Formula	System	Theory	Remark	Q_Bader of Cl (ground state) [e]	Bader charge of Cl with the core hole (hole charge included) [e]	Bader electrons gained by the adsorbate upon core-hole creation (overestimates the charge transfer)
bare a-InGaZnO4	Cl atom (bonded to Si) of intact adsorbed SiH2Cl2, surface coverage 0.86 nm⁻²	r²SCAN on r²SCAN+rVV10 geometries	one small patch, and a learned potential made the glass; at best metastable, as a reacted form is lower	-0.74	0.01	0.12